DFT results

Nb4C2SiGe (P-6m2), P atom occupying a C lattice site, 1-in-8 replacement by OFR2 (remark: doubtful: it includes the strain energy of another functional's geometry) → energy of substitution 0.83 eV
WTiB2 (Amm2), neutral W-site vacancy, 28-atom simulation cell by mBEEF → density of states within about 0.4 eV of the Fermi energy 0.283 states/eV per atom